DFT results

Task: estimate the B2GP-PLYP-D3(BJ)//ωB97X-D3(BJ) result for the gas-phase dissociative electron attachment e⁻ + nPrCOOH → CH3CH2CHC(O)OH⁻ + H (parent molecule: butyric acid) (remark: not checked against measurements).
Answer: thermochemical threshold energy at 0 K 2.33 eV

Task: estimate the ωB97M-V//ωB97X-D3(BJ) result for the gas-phase reaction e + RuF₂Cl₂ → RuFCl₂ + F⁺ + 2e (remark: not checked against measurements; a ground state's spin is unsure).
Answer: thermochemical threshold energy at 0 K 20.51 eV